Computed values

SiH3Cl adsorbed on Si-terminated MnP-type RhSi(011) (axes b < a < c) precovered with 20.2 Rh per nm², slab cell with a surface area of 1.58 nm² / rev-vdW-DF2 (remark: an adsorbed state may be short-lived; it may split as it lands) / shortest interfacial Cl–Rh bond, adsorbate Cl to surface Rh: 2.42 Å / longest silicon-hydrogen bond length in the adsorbate: 1.49 Å / intra-adsorbate Si–Cl bond length: 2.13 Å